First-principles data

With r2SCAN meta-GGA, we obtain for Ta$_{2}$O$_{5}$ (010) in Cmmm, #65 (19.5 Å film) an E$_{vac}$ − E$_{CBM}$ of 4.49 eV. As measured, Ta2O5 (phase not stated) has an electron affinity of 3.3 eV.
With DFT (PBEsol), we obtain for PtK$_{2}$C$_{2}$ (11$\bar{2}$0) in P$\bar{3}$m1, #164 (7.6 Å film) an E$_{vac}$ − E$_{CBM}$ of 2.36 eV.